First-principles data

HfZr2S3Se3 (P3m1); DFT-HSE06; calculated band gap: 1.3 eV
PbGe5 (Imm2, no. 44); DFT (LDA); formation energy: 0.1 eV per atom
In2Sc5TiAg4 (I4/mmm, no. 139); DFT-PBEsol; volume: 20 Å³ per atom
Zr3S5Se (Cm, no. 8); r2SCAN+D3(BJ); calculated band gap: 1.1 eV
Ti5Ru (P4/mmm, no. 123); PET-MAD-S 1.6 (machine-learned potential); bulk modulus: 105 GPa
BiNbO4 (C2/c), +2% biaxial strain in the (001) plane; DFT-PBEsol; energy relative to the unstrained cell: 5.176 meV/atom; mean in-plane stress, positive in tension: 2.920 GPa
VNi2Si2 (P4/mbm, no. 127); DFT-PBEsol; calculated band gap: 0.0 eV
scheelite LuNbO4 (I41/a, no. 88), +0.5% biaxial strain in the (001) plane; r2SCAN+D3(BJ)-ATM; mean electronic relative permittivity: 4.579; long-wavelength refractive index (mean over directions): 2.140; birefringence (extraordinary less ordinary index): -0.082
Al3B2Sb5 (R3m, no. 160); DFT (LDA); formation energy: 0.3 eV per atom
ordered Mg0.25Zn0.75Te (Amm2, no. 38); DFT-r2SCAN; lattice constant a: 4.379 Å; lattice constant b: 8.777 Å; lattice constant c: 12.43 Å; density: 5.082 g/cm³; mean distance to the nearest neighbour: 2.666 Å; mean distance from Zn to its 4 nearest neighbours: 2.666 Å
Nb2Mo3 (R-3m, no. 166); DFT-HSE06 (remark: without LO-TO splitting); highest zone-center phonon: 255 cm⁻¹
LiYTe2 (P3m1); DD-r2SCANH; calculated band gap: 2.3 eV